AlSiCN in P3m1 by PBEsol+D3(BJ) → volume 10.3 Å³ per atom
ZrTi<sub>3</sub>Au<sub>4</sub> in P4mm by PET-MAD-S 1.6 (machine-learned potential) → bulk modulus 128 GPa
HfAuGa in F-43m, +2% biaxial strain in the (001) plane by WC → calculated band gap 0.40 eV
B<sub>2</sub>Al<sub>4</sub>P<sub>5</sub>As in P3m1 by SevenNet-0 (machine-learned potential) → formation energy -0.29 eV per atom